DFT results

With r²SCAN, we obtain for a Zn atom (bonded to 5 O; 3.78 Å from the defect) at interstitial H (charge -1; as a hydroxyl; nearest metals Ga at 2.5 Å, In at 2.6 Å, In at 2.8 Å, In at 2.8 Å and In at 3.1 Å) in amorphous InGaZnO4 of low density (5.24 g/cm³) (remark: not checked against measurements; a learned potential made the glass; metals trap two of the electrons, and in HSE06 such forms are almost never as stable as charge +1; without the cell's charged background, about 0.2 eV higher per unit of positive charge; with the core hole its sign may differ) an initial-state Zn 1s binding-energy shift (relative to its element's mean in the defect-free film) of 0.15 eV and an initial-state Zn 1s binding-energy shift (relative to the same atom without the defect) of -0.07 eV.